{"formula": "GaN", "case": "Ge on the Ga site (Ge_Ga), q = +1, defect density 1×10²⁰ cm⁻³, without phonon-carrier scattering, orientational average", "xc": "PBEsol (partly with r2SCAN force constants) + T-matrix and Boltzmann transport", "remark": "the same calculation in r2SCAN missed its lab check on dopants that give free carriers", "κ_lat at 300 K with the defects modeled as pure mass disorder [W/(m K)]": 224}
{"formula": "monoclinic HfO₂", "case": "Ta on the Hf site (Ta_Hf), q = +1, defect density 1×10²⁰ cm⁻³, without phonon-carrier scattering, orientational average", "xc": "HSE06 (partly with r2SCAN force constants) + T-matrix and Boltzmann transport", "remark": "the same calculation in r2SCAN missed its lab check on dopants that give free carriers; the change in the bonds probably reaches beyond the atoms calculated; the host's anharmonic force constants fit less well than usual", "κ_lat at 300 K with the defects modeled as pure mass disorder [W/(m K)]": 13.1}
{"formula": "beta-Si₃N₄", "sg": "P6₃/m", "case": "P on the Si site (P_Si), q = +1, defect density 1×10²⁰ cm⁻³, without phonon-carrier scattering, orientational average", "xc": "r2SCAN + T-matrix and Boltzmann transport", "remark": "this method missed its lab check on dopants that give free carriers; the defect's scattering is probably a little low; this method makes the pure crystal's conductivity far too high", "phonon thermal conductivity k_ph at 300 K for a Casimir length of 20 nm [W/(m K)]": 23.9, "phonon thermal conductivity k_ph at 300 K for a Casimir length of 100 nm [W/(m K)]": 61.2, "phonon thermal conductivity k_ph at 300 K for a Casimir length of 1000 nm [W/(m K)]": 130}
{"formula": "zinc-blende InAs", "sg": "F-43m", "case": "Be on In's site, charge -1, no free-carrier scattering", "xc": "r2SCAN + T-matrix and Boltzmann transport", "remark": "this method missed its lab check on dopants that give free carriers; the defect's scattering is probably a little low; the host's gap nearly or wholly closes in this functional", "κ_ph (T = 300 K, n_def = 1 × 10¹⁷ cm⁻³) [W/(m K)]": 24.2, "lattice thermal conductivity (LTC) with 1 × 10^18 defects/cm^3 at T = 300 K [W/(m K)]": 24.0, "phonon thermal conductivity at 300 K and a defect density of 1 × 10¹⁹ cm⁻³ [W/(m K)]": 22.8, "lattice contribution to the thermal conductivity at 300 K with 1 × 10²⁰ defects per cm³ [W/(m K)]": 16.7, "lattice thermal conductivity (LTC) with 1 × 10^21 defects/cm^3 at T = 300 K [W/(m K)]": 7.51}
{"formula": "diamond (C)", "case": "Sn on a lattice site (Sn_C), 1 × 10²⁰ neutral defects per cubic centimeter", "xc": "r2SCAN + T-matrix and Boltzmann transport", "remark": "this method missed its lab check", "κ_lat at 300 K with the defects modeled as pure mass disorder [W/(m K)]": 527, "phonon thermal conductivity at 300 K with defect-induced force-constant changes but no mass difference [W/(m K)]": 883}
{"formula": "AlN", "case": "Sr on the Al site (Sr_Al), q = -1, defect density 1×10²⁰ cm⁻³, without phonon-carrier scattering, orientational average", "xc": "r2SCAN + T-matrix and Boltzmann transport", "remark": "this method missed its lab check on dopants that give free carriers; the defect's scattering is probably a little low", "phonon thermal conductivity at 300 K with defect-induced force-constant changes but no mass difference [W/(m K)]": 143}
{"formula": "zinc-blende BP", "case": "Al on the B site (Al_B), 1 × 10²⁰ neutral defects per cubic centimeter", "xc": "r2SCAN + T-matrix and Boltzmann transport", "remark": "this method missed its lab check", "phonon thermal conductivity k_ph at 300 K for a Casimir length of 20 nm [W/(m K)]": 26.8, "phonon thermal conductivity k_ph at 300 K for a Casimir length of 100 nm [W/(m K)]": 61.1, "phonon thermal conductivity k_ph at 300 K for a Casimir length of 1000 nm [W/(m K)]": 121}
{"formula": "4H-SiC", "case": "carbon monovacancy (V_C), 4H, C(k) site, q = +2, free-carrier scattering neglected, directionally averaged", "xc": "r2SCAN + T-matrix and Boltzmann transport", "remark": "this method missed its lab check on dopants that give free carriers; the defect's scattering is probably a little low; a lower structure may have been missed; this charge state may not be the stable one", "κ_ph (T = 300 K, n_def = 1 × 10¹⁷ cm⁻³) [W/(m K)]": 427, "lattice thermal conductivity (LTC) with 1 × 10^18 defects/cm^3 at T = 300 K [W/(m K)]": 413, "phonon thermal conductivity at 300 K and a defect density of 1 × 10¹⁹ cm⁻³ [W/(m K)]": 337, "lattice contribution to the thermal conductivity at 300 K with 1 × 10²⁰ defects per cm³ [W/(m K)]": 188}